Formula & Symmetry & System & Theory & Remark & Formation energy [eV atom⁻¹] \\
\hline
AuAg2In & #156 & - & r²SCAN & - & -0.01 \\
NbP & #187 & - & SCAN & doubtful: it includes the strain energy of another functional's geometry & -1.06 \\
Mo3WSe8 & - & nanosheet & GGA-PBE & - & -0.55 \\
CaSn4O8 & R-3m & - & GGA-PBEsol & - & -1.74 \\
SrPbZr2O6 & #121 & - & AM05 & doubtful: it includes the strain energy of another functional's geometry & -3.04 \\
Sr2NbHfO6 & #123 & - & GGA-PBE & - & -3.10 \\
Fe3CoPt3Ni5 & #47 & - & r²SCAN & doubtful: it includes the strain energy of another functional's geometry & -0.20 \\
SnCdSe2 & #123 & - & GGA-PBE & - & -0.45 \\
NbMo & #65 & - & GGA-PBEsol & - & -0.08 \\
RuFeO2F2 & #15 & - & PBE+U & - & -1.76 \\
TiFeCl6 & #146 & - & r2SCAN+rVV10 & - & -1.61 \\
BaGdGe & Pnma & - & PBE+U & - & -0.53 \\
ZrTiSi4 & #22 & - & PET-OMat-S (machine-learned potential) & - & -0.51 \\
Zr2Ti2Si3Ge & #6 & - & PW91 & doubtful: it includes the strain energy of another functional's geometry & -0.77 \\
NbOsCo3Cu3 & #115 & - & GGA-PBEsol & - & 0.23 \\
Ca2ZrTiO6 & Fm-3m & - & r²SCAN & - & -3.44 \\
LiNa2SbI6 & P4/m & - & r²SCAN & doubtful: it includes the strain energy of another functional's geometry & -1.03 \\
InGaN2 & #26 & - & WC & doubtful: it includes the strain energy of another functional's geometry & -0.26 \\
Zn2SSe & #156 & P3m1 order with 38% unlike pairs & PET-OMat-S (machine-learned potential) & - & -0.75 \\
PbCdSSe & #160 & - & GGA-PBE & - & -0.51 \\
tetragonal perovskite SrRuO3 & #140 & - & AM05 & doubtful: it includes the strain energy of another functional's geometry & -1.90 \\
ZrMo3S8 & P-6m2 & - & SevenNet-0 (machine-learned potential) & doubtful: it includes the strain energy of another functional's geometry & -0.95 \\
Ti4NbN5 & #166 & - & GGA-PBE & - & -1.57 \\
LiCu3Si2 & #164 & - & GGA-PBE & - & 0.14 \\